defect complex of an oxygen vacancy and an added selenium atom near the a-SiO₂/a-InGaZnO₄ heterointerface, 0.8 Å deep in a-InGaZnO₄, measured from interface 1 | DFT-HSE06 (remark: one site in one model; a lower structure may be missing; includes a wider rearrangement of the stack; not checked against measurements) | binding energy (positive if bound) relative to a free Se atom (Fermi level at the VBM of amorphous InGaZnO4) 4.38 eV | binding energy (positive if bound) relative to a free Se atom (Fermi level at mid-gap of amorphous InGaZnO4) 1.75 eV